Computed values

Si, platinum at an interstitial site (Ptᵢ), charge q = 0, n_def = 1×10²⁰ cm⁻³ by HSE06 (partly with r2SCAN force constants) + T-matrix and Boltzmann transport (remark: the same calculation in r2SCAN missed its lab check; from a small supercell, whose images affect the defect strongly; rough, as an atom is too loosely held to be harmonic) -> lattice thermal conductivity (T = 300 K, boundary mean free path Λ_b = 20 nm) 12.7 W/m·K, lattice thermal conductivity (T = 300 K, boundary mean free path Λ_b = 100 nm) 22.9 W/m·K, lattice thermal conductivity (T = 300 K, boundary mean free path Λ_b = 1000 nm) 32.2 W/m·K
4H-SiC [P63mc], Zr on C's site, 4H polytype, quasi-cubic (k) C site, charge +1, 1 unpaired electron, Zr relaxed off the site, no free-carrier scattering, 1e20 defects/cm³ by PBEsol (partly with r2SCAN force constants) + T-matrix and Boltzmann transport (remark: the same calculation in r2SCAN missed its lab check on dopants that give free carriers; the defect's scattering is probably a little low; leaves out scattering by the defect's spin or reorientation; from a small supercell, whose images affect the defect strongly) -> κ_lat perpendicular to c at 300 K 124 W/m·K, lattice contribution to the thermal conductivity in the c direction at 300 K 119 W/m·K
GaP, chlorine-for-phosphorus substitution (ClP), charge +2, defect conc. 1E20 cm-3, w/o free-carrier scattering by PBEsol (partly with r2SCAN force constants) + T-matrix and Boltzmann transport (remark: the same calculation in r2SCAN missed its lab check on dopants that give free carriers) -> κ_L (300 K, defect mass perturbation only) 96.3 W/m·K
Ge, substitutional beryllium (BeGe), charge state -2, free-carrier scattering neglected by r2SCAN + T-matrix and Boltzmann transport (remark: this method missed its lab check on dopants that give free carriers) -> lattice thermal conductivity at 300 K for a defect concentration of 1 × 10¹⁷ cm⁻³ 60.4 W/m·K, lattice thermal conductivity κ_L (300 K, 1e18 defects/cm³) 60.2 W/m·K, lattice thermal conductivity at 300 K for a defect concentration of 1 × 10¹⁹ cm⁻³ 58.3 W/m·K, κ_L at 300 K with 1 × 10²⁰ defects/cm³ 47.0 W/m·K, κ_ph (T = 300 K, n_def = 1 × 10²¹ cm⁻³) 23.5 W/m·K
GaAs, carbon-for-gallium substitution (CGa), uncharged, spin moment 1 μ_B per defect, 1e20 defects per cm³ by PBEsol (partly with r2SCAN force constants) + T-matrix and Boltzmann transport (remark: the same calculation in r2SCAN missed its lab check; leaves out scattering by the defect's spin or reorientation; the change in the bonds probably reaches beyond the atoms calculated; from a small supercell, whose images affect the defect strongly) -> κ_L (300 K, defect mass perturbation only) 31.0 W/m·K, lattice thermal conductivity κ_L at 300 K including only the force-constant perturbation of the defect 27.4 W/m·K
MgO [Fm-3m], Au on Mg's site, charge -1, no free-carrier scattering, 1e20 defects/cm³ by PBEsol (partly with r2SCAN force constants) + T-matrix and Boltzmann transport (remark: the same calculation in r2SCAN missed its lab check on dopants that give free carriers; may not be converged in the phonon mesh) -> κ_L (300 K, defect mass perturbation only) 41.9 W/m·K
C [Fd-3m], Pd on C's site, charge +2, no free-carrier scattering, 1e20 defects/cm³ by HSE06 (partly with r2SCAN force constants) + T-matrix and Boltzmann transport (remark: the same calculation in r2SCAN missed its lab check on dopants that give free carriers; from a small supercell, whose images affect the defect strongly) -> lattice thermal conductivity (T = 300 K, boundary mean free path Λ_b = 20 nm) 64.6 W/m·K, lattice thermal conductivity (T = 300 K, boundary mean free path Λ_b = 100 nm) 181 W/m·K, lattice thermal conductivity (T = 300 K, boundary mean free path Λ_b = 1000 nm) 363 W/m·K
GaSb, zinc-for-gallium substitution (ZnGa), charge -1, defect conc. 1E20 cm-3, w/o free-carrier scattering by r2SCAN + T-matrix and Boltzmann transport (remark: this method missed its lab check on dopants that give free carriers; the defect's scattering is probably a little low) -> lattice thermal conductivity κ_L at 300 K including only the force-constant perturbation of the defect 32.8 W/m·K
rutile GeO₂, fluorine-for-oxygen substitution (FO), defect charge +1, conc. 1E20 cm-3, w/o free-carrier scattering, directional avg. by r2SCAN + T-matrix and Boltzmann transport (remark: this method missed its lab check on dopants that give free carriers; the defect's scattering is probably a little low) -> lattice thermal conductivity (T = 300 K, boundary mean free path Λ_b = 20 nm) 14.3 W/m·K, lattice thermal conductivity (T = 300 K, boundary mean free path Λ_b = 100 nm) 25.7 W/m·K, lattice thermal conductivity (T = 300 K, boundary mean free path Λ_b = 1000 nm) 39.4 W/m·K
zincblende BN, hydrogen at an interstitial site (Hᵢ), charge +1, defect conc. 1E20 cm-3, w/o free-carrier scattering by HSE06 (partly with r2SCAN force constants) + T-matrix and Boltzmann transport (remark: the same calculation in r2SCAN missed its lab check on dopants that give free carriers; the defect's scattering is probably a little low; from a small supercell, whose images affect the defect strongly; rough, as an atom is too loosely held to be harmonic) -> lattice thermal conductivity (T = 300 K, boundary mean free path Λ_b = 20 nm) 61.9 W/m·K, lattice thermal conductivity (T = 300 K, boundary mean free path Λ_b = 100 nm) 163 W/m·K, lattice thermal conductivity (T = 300 K, boundary mean free path Λ_b = 1000 nm) 305 W/m·K
InAs, chlorine-for-arsenic substitution (ClAs), charge +2, defect conc. 1E20 cm-3, w/o free-carrier scattering by r2SCAN + T-matrix and Boltzmann transport (remark: this method missed its lab check on dopants that give free carriers; the host's gap nearly or wholly closes in this functional) -> κ_L (300 K, defect mass perturbation only) 22.8 W/m·K
AlN, carbon at an interstitial site (Cᵢ), defect charge +2, conc. 1E20 cm-3, w/o free-carrier scattering, directional avg. by HSE06 (partly with r2SCAN force constants) + T-matrix and Boltzmann transport (remark: the same calculation in r2SCAN missed its lab check on dopants that give free carriers; the defect's scattering is probably a little low; from a small supercell, whose images affect the defect strongly; rough, as a distortion around the defect is nearly unstable) -> lattice thermal conductivity (T = 300 K, boundary mean free path Λ_b = 20 nm) 25.4 W/m·K, lattice thermal conductivity (T = 300 K, boundary mean free path Λ_b = 100 nm) 46.4 W/m·K, lattice thermal conductivity (T = 300 K, boundary mean free path Λ_b = 1000 nm) 66.1 W/m·K
InP, hafnium-for-indium substitution (HfIn), charge +1, defect conc. 1E20 cm-3, w/o free-carrier scattering by HSE06 (partly with r2SCAN force constants) + T-matrix and Boltzmann transport (remark: the same calculation in r2SCAN missed its lab check on dopants that give free carriers; the defect's scattering is probably a little low) -> lattice thermal conductivity κ_L at 300 K including only the force-constant perturbation of the defect 37.2 W/m·K
beta-Si₃N₄ [P6₃/m], arsenic-for-silicon substitution (AsSi), charge +1, defect conc. 1E20 cm-3, w/o free-carrier scattering by HSE06 (partly with r2SCAN force constants) + T-matrix and Boltzmann transport (remark: the same calculation in r2SCAN missed its lab check on dopants that give free carriers; the defect's scattering is probably a little low; this method makes the pure crystal's conductivity far too high) -> κ_lat perpendicular to c at 300 K 89.3 W/m·K, lattice contribution to the thermal conductivity in the c direction at 300 K 168 W/m·K
AlAs, vanadium-for-aluminum substitution, neutral charge state, spin moment 2 μ_B, defect density 1×10²⁰ cm⁻³ by r2SCAN + T-matrix and Boltzmann transport (remark: this method missed its lab check; leaves out scattering by the defect's spin or reorientation) -> κ_L (300 K, defect mass perturbation only) 80.8 W/m·K, lattice thermal conductivity κ_L at 300 K including only the force-constant perturbation of the defect 64.9 W/m·K
wurtzite BeO [P63mc], H on O's site, charge +1, no free-carrier scattering, 1e20 defects/cm³, averaged over directions by PBEsol (partly with r2SCAN force constants) + T-matrix and Boltzmann transport (remark: the same calculation in r2SCAN missed its lab check on dopants that give free carriers; the defect's scattering is probably a little low) -> lattice thermal conductivity (T = 300 K, boundary mean free path Λ_b = 20 nm) 44.7 W/m·K, lattice thermal conductivity (T = 300 K, boundary mean free path Λ_b = 100 nm) 97.4 W/m·K, lattice thermal conductivity (T = 300 K, boundary mean free path Λ_b = 1000 nm) 159 W/m·K
zinc-blende BP [F-43m], Hf on B's site, charge +1, Hf relaxed off the site, no free-carrier scattering, 1e20 defects/cm³ by r2SCAN + T-matrix and Boltzmann transport (remark: this method missed its lab check on dopants that give free carriers) -> lattice thermal conductivity (T = 300 K, boundary mean free path Λ_b = 20 nm) 23.4 W/m·K, lattice thermal conductivity (T = 300 K, boundary mean free path Λ_b = 100 nm) 45.0 W/m·K, lattice thermal conductivity (T = 300 K, boundary mean free path Λ_b = 1000 nm) 63.4 W/m·K
GaN, manganese-for-gallium substitution (MnGa), 1 × 10^20 defects per cm^3, each with charge -1 and 5 unpaired electrons, no scattering by free carriers, mean over crystal directions by PBEsol (partly with r2SCAN force constants) + T-matrix and Boltzmann transport (remark: the same calculation in r2SCAN missed its lab check on dopants that give free carriers; the defect's scattering is probably a little low; leaves out scattering by the defect's spin or reorientation) -> lattice thermal conductivity κ_L at 300 K including only the force-constant perturbation of the defect 146 W/m·K
ZnInGaO₄ [R3m], platinum-for-zinc substitution (PtZn), ordered structure, charge state +2, 2 unpaired electrons, free-carrier scattering neglected, defect concentration 1 × 10²⁰ cm⁻³ by PBEsol (partly with r2SCAN force constants) + T-matrix and Boltzmann transport (remark: the same calculation in r2SCAN missed its lab check on dopants that give free carriers; the defect's scattering is probably a little low; leaves out scattering by the defect's spin or reorientation; the real, disordered material conducts heat much less well) -> κ_lat perpendicular to c at 300 K 15.3 W/m·K, lattice contribution to the thermal conductivity in the c direction at 300 K 12.1 W/m·K
ZnO, carbon-for-zinc substitution (CZn), 1E20 defects/cm3 of charge +2, C relaxes away from the ideal site, no phonon scattering by carriers, direction-averaged by r2SCAN + T-matrix and Boltzmann transport (remark: this method missed its lab check on dopants that give free carriers; the defect's scattering is probably a little low; rough, as an atom is too loosely held to be harmonic) -> lattice thermal conductivity κ_L at 300 K including only the force-constant perturbation of the defect 16.0 W/m·K
beta-Ga₂O₃, arsenic-for-oxygen substitution (AsO), threefold-coordinated O site with two tetrahedral Ga neighbors, -1 charge state, As displaced off-site, free-carrier scattering neglected, directionally averaged by HSE06 (partly with r2SCAN force constants) + T-matrix and Boltzmann transport (remark: the same calculation in r2SCAN missed its lab check on dopants that give free carriers; the defect's scattering is probably a little low) -> lattice thermal conductivity at 300 K for a defect concentration of 1 × 10¹⁷ cm⁻³ 16.2 W/m·K, lattice thermal conductivity κ_L (300 K, 1e18 defects/cm³) 16.2 W/m·K, lattice thermal conductivity at 300 K for a defect concentration of 1 × 10¹⁹ cm⁻³ 15.6 W/m·K, κ_L at 300 K with 1 × 10²⁰ defects/cm³ 12.3 W/m·K, κ_ph (T = 300 K, n_def = 1 × 10²¹ cm⁻³) 6.36 W/m·K
α-Al2O3 [R-3c], interstitial As, charge +3, no free-carrier scattering, 1e20 defects/cm³, averaged over directions by HSE06 (partly with r2SCAN force constants) + T-matrix and Boltzmann transport (remark: the same calculation in r2SCAN missed its lab check on dopants that give free carriers; the defect's scattering is probably a little low) -> lattice thermal conductivity (T = 300 K, boundary mean free path Λ_b = 20 nm) 9.03 W/m·K, lattice thermal conductivity (T = 300 K, boundary mean free path Λ_b = 100 nm) 13.5 W/m·K, lattice thermal conductivity (T = 300 K, boundary mean free path Λ_b = 1000 nm) 19.9 W/m·K
AlSb, tellurium-for-antimony substitution (TeSb), charge +1, defect conc. 1E20 cm-3, w/o free-carrier scattering by r2SCAN + T-matrix and Boltzmann transport (remark: this method missed its lab check on dopants that give free carriers) -> κ_L (300 K, defect mass perturbation only) 62.2 W/m·K
tetragonal rutile SnO₂, arsenic-for-tin substitution (AsSn), defect charge +1, conc. 1E20 cm-3, w/o free-carrier scattering, directional avg. by PBEsol (partly with r2SCAN force constants) + T-matrix and Boltzmann transport (remark: the same calculation in r2SCAN missed its lab check on dopants that give free carriers; the defect's scattering is probably a little low) -> lattice thermal conductivity κ_L at 300 K including only the force-constant perturbation of the defect 33.9 W/m·K